Crystal, Symmetry, Functional, Remark, Result
monoclinic Ba2Pt6InGe, C2/m, r²SCAN, -, 46 component of the elastic stiffness tensor in Voigt notation -5.9 GPa
tetragonal Ca2Ni2GeSi, P4mm, r²SCAN, "metallic, and in good metals electrons carry most of the heat", "K/μ 1.66; longitudinal wave velocity 5.24 km/s; transverse elastic wave velocity v_t 3.03 km/s; mean acoustic wave velocity 3.36 km/s; Debye temperature θ_D 377 K; κ_L,min 0.89 W/(m·K)"
Co2FeGe, P4/mmm, r²SCAN, -, mean Bader charge on cobalt atoms -0.17 e; mean Bader charge on iron atoms 0.38 e; mean Bader charge on germanium atoms -0.03 e
tetragonal Ca2TaPt3Ge4, P-4m2, r²SCAN, -, distance between the nearest platinum and germanium atoms 2.51 Å; distance between the nearest tantalum and germanium atoms 2.62 Å; distance between the nearest calcium and germanium atoms 3.18 Å